{"compound": "Sn2GeSi2", "space_group": "R-3m", "system": "+1.6% biaxial strain in the (0001) plane", "method": "DFT-PBEsol", "frequency of the lowest Γ-point optical mode (negative values denote imaginary frequencies) [cm^-1]": 30.28}
{"compound": "InScO3", "space_group": "P63/mmc", "system": "on the lattice of InGaO3", "method": "DFT (LDA)", "C33 [GPa]": 377.3, "C44 [GPa]": 66.50, "Poisson's ratio (Hill)": 0.387, "longitudinal wave speed cL in a polycrystal [km s⁻¹]": 7.587, "polycrystalline shear wave velocity [km s⁻¹]": 3.255, "Debye temperature from elastic constants [K]": 489.6}
{"compound": "Bi2SiO5", "space_group": "Cmc21", "system": "-2% uniaxial strain along [100]", "method": "DFT (r2SCAN)", "first-shell Si bond distance (max.) [Å]": 1.667, "mean strain normal to the load axis [%]": 0.510}
{"compound": "HfZr2Ti3Nb3Ga3", "space_group": "Cmm2", "method": "LAK", "electronic DOS in a window of about ±0.4 eV centered on the Fermi energy [states/eV per atom]": 1.008}
{"compound": "PrAuGe", "space_group": "P63mc", "method": "PET-OMat-S (machine-learned potential)", "atomic volume [Å3/atom]": 23.3}
{"compound": "AgTi4", "space_group": "I4/mmm", "system": "+1.5% shear strain between [100] and [001]", "method": "r2SCAN-L", "calculated bandgap [eV]": 0.00}
{"compound": "InAlPSb", "space_group": "R3m", "method": "DFT (r2SCAN)", "atomic volume [Å3/atom]": 27.3}
{"compound": "MgHf2C", "space_group": "P63/mmc", "method": "MACE-MPA-0 (machine-learned potential)", "frequency of the lowest Γ-point optical mode (negative values denote imaginary frequencies) [cm^-1]": 25.42}